PBEsol on HSE06 geometries gives Sn on Si's site next to a vacancy of Si in diamond cubic Si (Fd-3m) (charge -1, spin 1/2, about C2h symmetry, nucleus: Si with 4 Si at 2.36 to 2.39 Å, 3.93 Å from the atom with the most spin, mean of 4 alike) (remark: sensitive to the k-mesh) a net unpaired spin inside the atomic Voronoi polyhedron of 0.010 electrons.